DFT results

Task: estimate the r2SCAN+U result for BaFe2(PO4)2 in R-3.
Answer: calculated density 4.51 g/cm^3

Task: estimate the DFT (PBE) result for ScAsO4 in Cmmm.
Answer: calculated density 4.66 g/cm^3 and crystal binding energy relative to isolated atoms 5.35 eV atom⁻¹

Q: What does DFT (PBE) give for V3OS in Cmcm?
A: The calculated density is 5.98 g/cm^3, the decomposition energy ΔE_d (compound minus competing phases) is 223 meV/atom, the crystal binding energy relative to isolated atoms is 5.47 eV atom⁻¹ and the N(E_F) is 0.86 per eV per atom.

Task: estimate the r2SCAN+U result for MnB2O4 in C2/c.
Answer: calculated density 3.95 g/cm^3 and decomposition energy ΔE_d (compound minus competing phases) 27 meV/atom

Task: estimate the DFT (r2SCAN) result for MnCoS2 in I-42d.
Answer: calculated density 3.80 g/cm^3, decomposition energy ΔE_d (compound minus competing phases) 7 meV/atom and crystal binding energy relative to isolated atoms 4.27 eV atom⁻¹

Task: estimate the r2SCAN+rVV10 result for InLiCs2Cl6 in R-3m.
Answer: calculated density 3.65 g/cm^3, decomposition energy ΔE_d (compound minus competing phases) -21 meV/atom and crystal binding energy relative to isolated atoms 3.41 eV atom⁻¹

Q: What does r2SCAN+rVV10 give for PdCl3 in P21/c?
A: The calculated density is 3.87 g/cm^3 and the crystal binding energy relative to isolated atoms is 2.71 eV atom⁻¹.

Task: estimate the DFT (r2SCAN) result for Ti2Hf7P in P-6m2.
Answer: calculated density 11.07 g/cm^3, decomposition energy ΔE_d (compound minus competing phases) 165 meV/atom, crystal binding energy relative to isolated atoms 5.94 eV atom⁻¹ and N(E_F) 0.58 per eV per atom

Task: estimate the r2SCAN+U result for MnRbCl4 in R-3.
Answer: calculated density 2.77 g/cm^3 and decomposition energy ΔE_d (compound minus competing phases) 32 meV/atom

Experiment gives WB2 (hexagonal) a density of 12.75 g/cm³.
Q: What does DFT (PBE) give for AlB2-type WB2 in P6/mmm?
A: The calculated density is 12.83 g/cm^3, the decomposition energy ΔE_d (compound minus competing phases) is 262 meV/atom, the crystal binding energy relative to isolated atoms is 7.05 eV atom⁻¹ and the N(E_F) is 0.46 per eV per atom.

Task: estimate the DFT (r2SCAN) result for Sr2CaF6 in Immm.
Answer: calculated density 3.99 g/cm^3, decomposition energy ΔE_d (compound minus competing phases) 12 meV/atom and crystal binding energy relative to isolated atoms 5.45 eV atom⁻¹

Task: estimate the r2SCAN+D4 result for SOCl2·H2O in P21.
Answer: calculated density 1.91 g/cm^3

Task: estimate the DFT (r2SCAN) result for YScFe4B4 in P4/mmm.
Answer: calculated density 5.95 g/cm^3, decomposition energy ΔE_d (compound minus competing phases) 56 meV/atom, crystal binding energy relative to isolated atoms 5.56 eV atom⁻¹ and N(E_F) 0.34 per eV per atom

Q: What does DFT (r2SCAN) give for HfAuNaF6 in P-6?
A: The calculated density is 7.85 g/cm^3 and the crystal binding energy relative to isolated atoms is 4.79 eV atom⁻¹.

Task: estimate the DFT (r2SCAN) result for Hf5Pd3 in P63/mcm.
Answer: calculated density 13.01 g/cm^3, decomposition energy ΔE_d (compound minus competing phases) 120 meV/atom, crystal binding energy relative to isolated atoms 5.95 eV atom⁻¹ and N(E_F) 1.04 per eV per atom

Task: estimate the r2SCAN+D4 result for SeCl4SO3 in P21.
Answer: calculated density 2.50 g/cm^3 and decomposition energy ΔE_d (compound minus competing phases) 13 meV/atom

When NiTi (β, Pm-3m) is measured, the density is 6.5 g/cm³.
Q: What does DFT (r2SCAN) give for NiTi in P31m?
A: The calculated density is 6.64 g/cm^3, the decomposition energy ΔE_d (compound minus competing phases) is 28 meV/atom, the crystal binding energy relative to isolated atoms is 5.04 eV atom⁻¹ and the N(E_F) is 0.72 per eV per atom.

Q: What does DFT (r2SCAN) give for ScH3 in Fm-3m?
A: The calculated density is 2.99 g/cm^3, the decomposition energy ΔE_d (compound minus competing phases) is 114 meV/atom, the crystal binding energy relative to isolated atoms is 3.24 eV atom⁻¹ and the N(E_F) is 0.19 per eV per atom.

Q: What does DFT (PBE) give for BiMg2I in I-42d?
A: The calculated density is 4.12 g/cm^3, the decomposition energy ΔE_d (compound minus competing phases) is 130 meV/atom and the crystal binding energy relative to isolated atoms is 2.12 eV atom⁻¹.

In the lab, NiTiGe (NiTiSi type, Pnma) shows a density of 7.11 g/cm³ (293 K, X-ray density, X-ray diffraction).
Q: What does DFT (r2SCAN) give for NiTiGe in R-3m?
A: The calculated density is 6.81 g/cm^3, the crystal binding energy relative to isolated atoms is 4.98 eV atom⁻¹ and the N(E_F) is 0.37 per eV per atom.

Q: What does r2SCAN+U give for WCoSr2O6 in P-1?
A: The calculated density is 6.83 g/cm^3 and the decomposition energy ΔE_d (compound minus competing phases) is -37 meV/atom.

Task: estimate the DFT (PBE) result for PbBeF4 in P3221.
Answer: calculated density 4.67 g/cm^3, decomposition energy ΔE_d (compound minus competing phases) -15 meV/atom and crystal binding energy relative to isolated atoms 4.71 eV atom⁻¹

Task: estimate the DFT (r2SCAN) result for AlMnMgH6 in P4/nmm.
Answer: calculated density 3.09 g/cm^3, decomposition energy ΔE_d (compound minus competing phases) -11 meV/atom and crystal binding energy relative to isolated atoms 2.69 eV atom⁻¹

Q: What does r2SCAN+U give for VCdO3 in Pnma?
A: The calculated density is 5.22 g/cm^3 and the decomposition energy ΔE_d (compound minus competing phases) is -14 meV/atom.

Q: What does DFT (r2SCAN) give for CuMnF4 in C2/m?
A: The calculated density is 4.42 g/cm^3, the decomposition energy ΔE_d (compound minus competing phases) is -17 meV/atom and the crystal binding energy relative to isolated atoms is 4.15 eV atom⁻¹.

Q: What does r2SCAN+U give for Cr3TiO4 in Cmmm?
A: The calculated density is 4.58 g/cm^3 and the decomposition energy ΔE_d (compound minus competing phases) is 196 meV/atom.

Task: estimate the DFT (r2SCAN) result for VRbF6 in R-3 (nonmagnetic calculation).
Answer: calculated density 2.21 g/cm^3 and crystal binding energy relative to isolated atoms 4.40 eV atom⁻¹

Q: What does r2SCAN+rVV10 give for InCuK2Cl6 in Fm-3m?
A: The calculated density is 3.15 g/cm^3, the decomposition energy ΔE_d (compound minus competing phases) is 36 meV/atom and the crystal binding energy relative to isolated atoms is 3.28 eV atom⁻¹.

Task: estimate the r2SCAN+rVV10 result for Li2KBN2 in I4/mmm.
Answer: calculated density 2.21 g/cm^3, decomposition energy ΔE_d (compound minus competing phases) -39 meV/atom and crystal binding energy relative to isolated atoms 4.24 eV atom⁻¹

Task: estimate the DFT (r2SCAN) result for Mn2Ca3Tl4S7 in P3m1.
Answer: calculated density 5.00 g/cm^3, decomposition energy ΔE_d (compound minus competing phases) 27 meV/atom and crystal binding energy relative to isolated atoms 3.95 eV atom⁻¹

Experiment gives AlZr2 (phase not stated) a density of 5.654 g/cm³ (X-ray density).
Task: estimate the DFT (PBE) result for AlZr2 in I4/mmm.
Answer: calculated density 5.58 g/cm^3, decomposition energy ΔE_d (compound minus competing phases) 92 meV/atom, crystal binding energy relative to isolated atoms 5.56 eV atom⁻¹ and N(E_F) 0.86 per eV per atom

Task: estimate the r2SCAN+U result for Mn4NF5 in P-1.
Answer: calculated density 4.10 g/cm^3 and decomposition energy ΔE_d (compound minus competing phases) 129 meV/atom